Calculated properties

## NaSi$_{2}$N$_{3}$ (space group Cmc2$_{1}$), +2.25% shear strain between [100] and [001]
DFT (PBEsol) results
strain energy: 1.491 meV/atom
stress in shear: 2.001 GPa

## gallium(III) antimonide-I, +0.8% uniaxial strain along [001]
PET-OMat-S (machine-learned potential) results
strain energy: 0.360 meV/atom
axial stress under uniaxial loading (tensile positive): 0.467 GPa

## WSnO$_{5}$ (space group Pmc2$_{1}$), -1.6% biaxial strain in the (100) plane
DFT (PBE) results
strain energy: 1.218 meV/atom
avg. in-plane stress (+ = tension): -0.329 GPa

## SnAl$_{2}$Ga$_{2}$O$_{8}$ (space group C2/m), +2% biaxial strain in the (100) plane, other dimensions held
DFT (PBEsol) results
strain energy: 12.07 meV/atom
avg. in-plane stress (+ = tension): 8.273 GPa

## eta-Sn$_{4}$Au (space group Ccce), -2.4% biaxial strain in the (100) plane
PET-MAD-S 1.6 (machine-learned potential) results
strain energy: 8.139 meV/atom
avg. in-plane stress (+ = tension): -2.147 GPa

## ordered AlAs$_{0.75}$Sb$_{0.25}$ (space group Cm), +1.5% biaxial strain in the (010) plane
SevenNet-0+D3(BJ) (machine-learned potential) results
strain energy: 3.919 meV/atom
avg. in-plane stress (+ = tension): 1.726 GPa

## gallia (Ga$_{2}$O$_{3}$) (space group R$\bar{3}$), +2.4% uniaxial strain along [0001], other dimensions held
DFT (PBE) results
remark: doubtful: it includes the strain energy of another functional's geometry
strain energy: -5.686 meV/atom

## Mg2ScTa (space group Pmm2), -2% biaxial strain in the (001) plane
MACE-MPA-0 (machine-learned potential) results
strain energy: 5.893 meV/atom
avg. in-plane stress (+ = tension): -2.320 GPa

## wurtzite MgTe (space group P63mc), -2% biaxial strain in the (11-20) plane
SCAN results
strain energy: 4.679 meV/atom
avg. in-plane stress (+ = tension): -1.071 GPa

## alpha-disodium disulfide, +1% uniaxial strain along [11-20]
PET-MAD-S 1.6 (machine-learned potential) results
strain energy: 0.311 meV/atom
axial stress under uniaxial loading (tensile positive): 0.452 GPa

## Al$_{7}$Cu$_{3}$Co$_{2}$Ru$_{2}$ (space group P4mm), +2.4% biaxial strain in the (001) plane
PET-OMat-S (machine-learned potential) results
strain energy: 9.048 meV/atom
avg. in-plane stress (+ = tension): 4.884 GPa

## Mn2NiS2Se (space group P3m1), +1% biaxial strain in the (11-20) plane
PET-OMat-S (machine-learned potential) results
strain energy: 1.148 meV/atom
avg. in-plane stress (+ = tension): 1.205 GPa

## AlCu$_{2}$Ni (space group R$\bar{3}$m), +2.25% uniaxial strain along [0001], other dimensions held
EAM (force field) results
strain energy: 3.248 meV/atom
axial stress under uniaxial loading (tensile positive): 3.619 GPa

## CaCu5-type lanthanum pentanickel, +1% biaxial strain in the (0001) plane
CHGNet 0.3.0 (machine-learned potential) results
strain energy: 1.874 meV/atom
avg. in-plane stress (+ = tension): 2.088 GPa

## In3GaN4 (space group Pm), +0.75% biaxial strain in the (001) plane
DFT-LDA results
strain energy: 1.071 meV/atom
avg. in-plane stress (+ = tension): 1.976 GPa

## ordered Sc$_{0.5}$Al$_{0.5}$N (space group P4/mmm), -1% uniaxial strain along [100]
DFT (PBEsol) results
strain energy: 1.561 meV/atom
axial stress under uniaxial loading (tensile positive): -4.605 GPa

## ordered In$_{1.5}$Ga$_{0.5}$O$_{3}$ (space group R3), -3% biaxial strain in the (0001) plane, other dimensions held
PET-OMAD-S (machine-learned potential) results
strain energy: 32.07 meV/atom
avg. in-plane stress (+ = tension): -15.38 GPa

## K4ZnP2 (space group C2221, orthorhombic), (001) biaxial strain, ε = +4.5%
DFT (r2SCAN) results
strain energy: 14.74 meV/atom
avg. in-plane stress (+ = tension): 1.597 GPa

## hexagonal nickel monoselenide, +2% biaxial strain in the (0001) plane
PET-OMat-S (machine-learned potential) results
strain energy: 6.179 meV/atom
avg. in-plane stress (+ = tension): 3.135 GPa

## rock-salt indium mononitride (space group Fm$\bar{3}$m), +1.5% biaxial strain in the (001) plane, other dimensions held
SevenNet-0 (machine-learned potential) results
strain energy: 6.254 meV/atom
avg. in-plane stress (+ = tension): 4.897 GPa

## wurtzite GaN (space group P63mc), -1.5% biaxial strain in the (11-20) plane
DFT (PBE) results
strain energy: 6.938 meV/atom
avg. in-plane stress (+ = tension): -5.435 GPa

## AgCuSnSe3 (space group Cm), +1.5% uniaxial strain along [100], other dimensions held
MACE-MPA-0 (machine-learned potential) results
strain energy: 1.274 meV/atom
axial stress under uniaxial loading (tensile positive): 1.030 GPa

## ordered Sn$_{0.5}$Si$_{0.5}$O$_{2}$ (space group Cmmm), -0.8% uniaxial strain along [100]
DFT (PBEsol) results
strain energy: 0.975 meV/atom
axial stress under uniaxial loading (tensile positive): -3.322 GPa

## MgZnO2 (space group Cm), +4.5% uniaxial strain along [001], other dimensions held
PW91 results
remark: doubtful: it includes the strain energy of another functional's geometry
strain energy: 11.53 meV/atom

## Tl3AsSe3 (space group R3m), +2% biaxial strain in the (10-10) plane
DFT (r2SCAN) results
strain energy: 1.472 meV/atom
avg. in-plane stress (+ = tension): 0.377 GPa

## diplatinum silicide (Pt$_{2}$Si) (space group P$\bar{6}$2m), +1.5% uniaxial strain along [1-100]
MACE-MPA-0 (machine-learned potential) results
strain energy: 0.059 meV/atom
axial stress under uniaxial loading (tensile positive): 0.233 GPa

## AlGa$_{5}$P$_{6}$ (space group P3m1), +6.75% shear strain between [0001] and [1-100]
PET-OMAD-S (machine-learned potential) results
strain energy: 10.70 meV/atom
stress in shear: 2.487 GPa

## Cr$_{4}$AlCuS$_{8}$ (space group F$\bar{4}$3m), +1% biaxial strain in the (111) plane
PET-OMat-S (machine-learned potential) results
strain energy: 1.706 meV/atom
avg. in-plane stress (+ = tension): 1.629 GPa

## ordered InP$_{0.5}$As$_{0.5}$ (space group I$\bar{4}$2d), +1.5% uniaxial strain along [001], other dimensions held
DFT (PBEsol) results
strain energy: 1.613 meV/atom
axial stress under uniaxial loading (tensile positive): 1.247 GPa

## SnZrTi$_{2}$O$_{8}$ (space group I$\bar{4}$), +2.4% uniaxial strain along [001]
PET-OMAD-S+D3(BJ) (machine-learned potential) results
strain energy: 3.919 meV/atom
axial stress under uniaxial loading (tensile positive): 4.839 GPa

## Hf2Zr2CN2 (space group R3m), +1.5% biaxial strain in the (0001) plane, other dimensions held
SevenNet-l3i5 (machine-learned potential) results
strain energy: 9.368 meV/atom
avg. in-plane stress (+ = tension): 6.849 GPa

## MoW$_{2}$O$_{9}$ (space group P$\bar{3}$m1), +1.5% biaxial strain in the (0001) plane
DFT (PBEsol) results
strain energy: 5.426 meV/atom
avg. in-plane stress (+ = tension): 4.351 GPa